Calculated properties

Task: estimate the r²SCAN+rVV10 with HSE06 band edges result for a ScAlN2(110) [wurtzite (10-10)]/lead chlorofluoride (001) junction.
Answer: valence-band offset (ScAlN2 minus PbClF) 0.95 eV